First-principles data

crystal  symmetry  case  method  remark  result
hexagonal La2O3(0001) hydroxylated to 10.0 OH groups/nm²  -  surface O atom (bonded to 5 La; 3.3 Å below the adsorbate-free surface's top heavy atom) beside reacted HCOOH (split into CHO2 (on La) and H (on O)), adsorption density 0.83 nm⁻²  r²SCAN on r²SCAN+rVV10 geometries  one of several forms of this termination; the surface is metastable, as it has a lower form; other products may be lower; a little less sure, as it converged slowly  Bader charge of O with the core hole (hole charge included) -0.86 e
hydroxylated m-HfO2(-111) with terminal and bridging OH coverages of 2.3 and 2.3 nm⁻²  -  surface O atom (bonded to Hf, and to W of the adsorbate; accepting an H bond from O; level with the adsorbate-free surface's top heavy atom) beside the adsorbed product of the step O-W(NtBu)2(NMe2)* + H2O → O-W(NtBu)2(OH)* + HNMe2 (earlier: W(NtBu)2(NMe2)2 binds at O-H and loses NMe2 as HNMe2), adsorption density 0.76 nm⁻²  r²SCAN on r²SCAN+rVV10 geometries  the product may have lower forms  net Bader charge of the oxygen atom in the ground state -1.16 e; Bader charge of O with the core hole (hole charge included) -0.72 e
orthorhombic Hf0.5Zr0.5O2 between W(001) electrodes with 6.0 more O per nm²  -  O atom (bonded to 2 Zr at 2.02 to 2.20 Å and 1 W at 2.09 Å; 2.4 Å from the defect's centre; 1.8 Å into the orthorhombic Hf0.5Zr0.5O2 from the electrode's outer plane that the polarization points towards) at F on O's site (2.4 Å into the orthorhombic Hf0.5Zr0.5O2 from the electrode's outer plane that the polarization points towards) in a stack  r2SCAN meta-GGA  one small model of the interface; the stack has a lower, rebuilt form  ground-state net Bader charge on the oxygen atom -1.29 e; number of electrons gained by the core-ionized atom in bands within ~1 eV of E_F -0.03
cubic Y2O3  Ia-3  Hf on Y's site next to Hf on Y's site, charge 0, on the Y site with 6 O at 2.25 to 2.33 Å, atom: O with 1 Hf at 2.02 Å and 2 Y at 2.24 to 2.30 Å, 2.0 Å from the defect  r2SCAN meta-GGA  -  net Bader charge on O in the ground state -1.40 e; Δq_Bader(O) relative to the pristine bulk 0.07 e
Mg1 O1  Fm-3m, No. 225  Au incorporated on the Mg sublattice, net charge +3 e  r2SCAN meta-GGA  -  average net Bader charge of 6 oxygen atoms at a distance of 2.0 Å from the defect centre -1.28 e; average net Bader charge of 9 magnesium atoms at a distance of 3.1 Å from the defect centre 1.67 e
HfSiO4  I41/amd  B on Si's site next to interstitial H, charge 0  r2SCAN meta-GGA  -  Bader charge on a single O atom at 1.4 Å from the defect centre -1.32 e; Bader charge on a single O atom at 1.5 Å from the defect centre -1.47 e; Bader charge on a single O atom at 1.8 Å from the defect centre -1.49 e; Bader charge on a single O atom at 2.1 Å from the defect centre -1.47 e; Bader charge on a single Hf atom at 2.8 Å from the defect centre 2.75 e; Bader charge on a single O atom at 2.8 Å from the defect centre -1.49 e
OH-terminated α-cristobalite SiO2(101) bearing 4.9 single Si–OH groups per square nanometer  -  surface O atom (bonded to Si, and to V of the adsorbate; 0.3 Å below the adsorbate-free surface's top heavy atom) beside the adsorbed product of the step O-VO(OiPr)2* + H2O → O-V(OH)2(OiPr)2* (earlier: VO(OiPr)3 binds at O-H and loses OiPr as iPrOH), adsorption density 0.61 nm⁻²  r²SCAN on r²SCAN+rVV10 geometries  the product may have lower forms  net Bader charge of the oxygen atom in the ground state -1.35 e; Bader charge of O with the core hole (hole charge included) -0.83 e
pristine (10-10)-oriented slab of wurtzite-phase ZnO  -  surface O atom (bonded to 3 Zn, and to Zr of the adsorbate; 0.1 Å above the adsorbate-free surface's top heavy atom; one of 2 alike) beside the adsorbed product of the step ZrCp(NMe2)3 → Zr(C5H5)(NMe2)2* + NMe2*, adsorption density 0.75 nm⁻²  r²SCAN on r²SCAN+rVV10 geometries  the product may have lower forms  net Bader charge of the oxygen atom in the ground state -1.29 e; Bader charge of O with the core hole (hole charge included) -0.82 e